DFT results

transition-state theory on r²SCAN+rVV10 run on W(110) (clean surface), reaction [C5H7O2]* + MoF6 → F* + [C5H7O2]MoF5* at a full inhibitor layer of acetylacetone (enol) (bound by Hacac → C5H7O2* + ½ H2; 2.7 per nm²), in-plane cell area 1.48 nm², pressure of the gas 10 Pa (remark: not checked against measurements; each molecule is taken to wait as the bound ion; from a constrained structure, not a true saddle; its electronic state is in doubt; the adsorbed precursor is ionized, so this holds only at about one per cell; with estimated vibrations) finished: log10 of the prefactor of the reaction from the adsorbed state in s⁻¹ (400 °C) = 12.0, log10 of the rate constant of the reaction from the adsorbed state in s⁻¹ (400 °C) = 5.0
transition-state theory on r²SCAN+rVV10 run on clean TiN(100) surface, reaction Ru(EtCp)(dmpd) → Ru(EtCp)* + dmpd* (Ru(EtCp)(dmpd) = (2,4-dimethylpentadienyl)(ethylcyclopentadienyl)ruthenium) at a full inhibitor layer of butylphosphonic acid (bound by BuPO3H2 → PC4H10O3* + ½ H2; 5.6 per nm²), in-plane cell area 1.78 nm², pressure of the gas 10 Pa (remark: not checked against measurements; a structure isn't fully relaxed; a surface atom is drawn up, over an unknown barrier; from a constrained structure, not a true saddle; its electronic state is in doubt; with estimated vibrations) finished: log10 of the prefactor of the reaction from the adsorbed state in s⁻¹ (250 °C) = 13.6, log10 of the rate constant of the reaction from the adsorbed state in s⁻¹ (250 °C) = -91.9
transition-state theory on r²SCAN+rVV10 run on OH-terminated amorphous SiO₂ (4.1 OH nm⁻²), reaction O-[C4H12NSi]* + Ru(EtCp)(dmpd) → O-Ru(EtCp)* + [C4H12NSi]dmpd (Ru(EtCp)(dmpd) = (2,4-dimethylpentadienyl)(ethylcyclopentadienyl)ruthenium) at a full inhibitor layer of bis(dimethylamino)dimethylsilane (bound by SiMe2(NMe2)2 + H* → SiC4H12N* + C2H7N; 2.1 per nm²), in-plane cell area 1.45 nm², pressure of the gas 10 Pa (remark: not checked against measurements; from a constrained structure, not a true saddle; one patch of a glass that a learned potential made; the slab has a lower form; with estimated vibrations) finished: log10 of the prefactor of the reaction from the adsorbed state in s⁻¹ (250 °C) = 13.5, log10 of the rate constant of the reaction from the adsorbed state in s⁻¹ (250 °C) = -24.8
transition-state theory on r²SCAN+rVV10 run on amorphous Si₃N₄ film surface with NH₂ and NH site densities of 4.3 and 4.3 nm⁻², respectively, reaction RuCpEt(CO)2 → Ru(C5H5)Et(CO)* + CO (RuCpEt(CO)2 = dicarbonyl(cyclopentadienyl)(ethyl)ruthenium) at a full inhibitor layer of acetylacetone (enol) (bound by Hacac + NH2* → C5H7O2* + NH3; 3.4 per nm²), in-plane cell area 1.16 nm², pressure of the gas 10 Pa (remark: not checked against measurements; a structure isn't fully relaxed; from a constrained structure, not a true saddle; its edge-sharing tetrahedra may be unusually reactive; one patch of a glass that a learned potential made; the slab has a lower form; with estimated vibrations) finished: log10 of the prefactor of the reaction from the adsorbed state in s⁻¹ (250 °C) = 13.5, log10 of the rate constant of the reaction from the adsorbed state in s⁻¹ (250 °C) = -59.0
transition-state theory on r²SCAN+rVV10 run on Ru(0001) (clean surface), reaction [C4H9S]* + Hf(OiPr)4 → OiPr* + [C4H9S]Hf(OiPr)3 (Hf(OiPr)4 = tetraisopropoxohafnium) at a full inhibitor layer of butanethiol (bound by BuSH → C4H9S* + ½ H2; 5.7 per nm²), less one molecule per cell,, in-plane cell area 1.57 nm², pressure of the gas 10 Pa (remark: not checked against measurements; a structure isn't fully relaxed; from a constrained structure, not a true saddle; with estimated vibrations) finished: log10 of the prefactor of the reaction from the adsorbed state in s⁻¹ (250 °C) = 11.4, log10 of the rate constant of the reaction from the adsorbed state in s⁻¹ (250 °C) = -37.7
transition-state theory on r²SCAN+rVV10 run on Cu(111) (clean surface), reaction HfCp(NMe2)3 → Hf(C5H5)(NMe2)2* + NMe2* (HfCp(NMe2)3 = (cyclopentadienyl)tris(dimethylamido)hafnium) at a full inhibitor layer of hexafluoroacetylacetone (enol) (bound by Hhfac → C5HO2F6* + ½ H2; 2.7 per nm²), less one molecule per cell,, in-plane cell area 1.48 nm², pressure of the gas 10 Pa (remark: not checked against measurements; an unconfirmed saddle; the inhibitors move aside, over an unknown barrier; with estimated vibrations) finished: log10 of the prefactor of the reaction from the adsorbed state in s⁻¹ (250 °C) = 9.8, log10 of the rate constant of the reaction from the adsorbed state in s⁻¹ (250 °C) = -4.2
transition-state theory on r²SCAN+rVV10 run on disordered RuO2 layer on Ru(0001), with 3.8 OH per nm² (a model of ruthenium's native oxide), reaction O-H* + Ru(tmm)(CO)3 → O-Ru(CO)3(tmm·H)* (Ru(tmm)(CO)3 = tricarbonyl(trimethylenemethane)ruthenium) at a full inhibitor layer of aniline (bound by aniline + OH* → C6H6N* + H2O; 3.8 per nm²), less one molecule per cell,, 1.57 nm² cell, gas at 10 Pa (remark: not checked against measurements; one patch of a glass that a learned potential made; with estimated vibrations) finished: log10 of the prefactor of the reaction from the adsorbed state in s⁻¹ (250 °C) = 12.4, log10 of the rate constant of the reaction from the adsorbed state in s⁻¹ (250 °C) = -0.8
transition-state theory on r²SCAN+rVV10 run on Si(100)-(2×1), with one Cl on each dimer atom, reaction AsH3 → AsH2* + H* (opening one of the surface's Si-Si bonds), 1.18 nm² cell, gas at 10 Pa (remark: this method missed its lab check on sticking probabilities; with estimated vibrations) finished: log10 of the prefactor of the reaction from the adsorbed state in s⁻¹ (250 °C) = 10.6, log10 of the rate constant of the reaction from the adsorbed state in s⁻¹ (250 °C) = -8.2
transition-state theory on r²SCAN+rVV10 run on Mo(110) (clean surface), reaction MoO2Cl2 → MoO2Cl* + Cl* at a full inhibitor layer of HCOOH (bound by HCOOH → CHO2* + ½ H2; 7.2 per nm²), in-plane cell area 1.54 nm², pressure of the gas 10 Pa (remark: not checked against measurements; the adsorbed precursor is ionized, so this holds only at about one per cell; the top may be a constrained point on the way into the layer; with estimated vibrations) finished: log10 of the prefactor of the reaction from the adsorbed state in s⁻¹ (400 °C) = 11.5, log10 of the rate constant of the reaction from the adsorbed state in s⁻¹ (400 °C) = -0.3
transition-state theory on r²SCAN+rVV10 run on OH-terminated amorphous HfO₂ (6.7 OH nm⁻²), reaction Hf(NMe2)4 → Hf(NMe2)3* + NMe2* (Hf(NMe2)4 = tetrakis(dimethylamido)hafnium), in-plane cell area 1.19 nm², pressure of the gas 10 Pa (remark: this method missed its lab check on sticking probabilities; includes a rearrangement of the surface; one patch of a glass that a learned potential made; with estimated vibrations) finished: log10 of the prefactor of the reaction from the adsorbed state in s⁻¹ (250 °C) = 12.0, log10 of the rate constant of the reaction from the adsorbed state in s⁻¹ (250 °C) = 11.8
transition-state theory on r²SCAN+rVV10 run on OH-terminated wz-CoO(0001), 5.7 bridge-bonded OH per nm², a model for cobalt's native oxide, reaction O-H* + HfCl4 → O-HfCl3* + HCl at a full inhibitor layer of acetylacetone (enol) (bound by Hacac + OH* → C5H7O2* + H2O; 2.8 per nm²), less one molecule per cell,, in-plane cell area 1.40 nm², pressure of the gas 10 Pa (remark: not checked against measurements; from a constrained structure, not a true saddle; the products lie above the transition state; with estimated vibrations) finished: log10 of the prefactor of the reaction from the adsorbed state in s⁻¹ (250 °C) = 13.1
transition-state theory on r²SCAN+rVV10 run on OH-terminated amorphous Al₂O₃ (7.2 OH nm⁻²), reaction AlMe3 → AlMe2* + Me* (AlMe3 = trimethylaluminium) at a full inhibitor layer of (dimethylamino)trimethylsilane (bound by SiMe3(NMe2) + H* → SiC3H9* + C2H7N; 2.7 per nm²), less one molecule per cell,, in-plane cell area 1.11 nm², pressure of the gas 10 Pa (remark: not checked against measurements; from a constrained structure, not a true saddle; one patch of a glass that a learned potential made; the slab has a lower form; with estimated vibrations) finished: log10 of the prefactor of the reaction from the adsorbed state in s⁻¹ (250 °C) = 12.2, log10 of the rate constant of the reaction from the adsorbed state in s⁻¹ (250 °C) = -7.9
transition-state theory on r²SCAN+rVV10 run on H-covered Si₀.₅Ge₀.₅(100)-(2×1) in which both atoms of every dimer carry one H each, reaction Si-H* + PH3 → Si-PH2* + H2, in-plane cell area 1.22 nm², pressure of the gas 10 Pa (remark: this method missed its lab check on sticking probabilities; one random arrangement of the alloy; with estimated vibrations) finished: log10 of the prefactor of the reaction from the adsorbed state in s⁻¹ (250 °C) = 11.0, log10 of the rate constant of the reaction from the adsorbed state in s⁻¹ (250 °C) = -8.2
transition-state theory on r²SCAN+rVV10 run on amorphous Si₂N₂O (1.7 NH₂/nm², 3.4 OH/nm², 3.4 NH/nm²), reaction N-H* + Ru(tmm)(CO)3 → N-Ru(CO)3(tmm·H)* (Ru(tmm)(CO)3 = tricarbonyl(trimethylenemethane)ruthenium), in-plane cell area 1.18 nm², pressure of the gas 10 Pa (remark: this method missed its lab check on sticking probabilities; a lower path may exist; its edge-sharing tetrahedra may be unusually reactive; one patch of a glass that a learned potential made; the slab has a lower form; with estimated vibrations) finished: log10 of the prefactor of the reaction from the adsorbed state in s⁻¹ (250 °C) = 12.5, log10 of the rate constant of the reaction from the adsorbed state in s⁻¹ (250 °C) = -0.7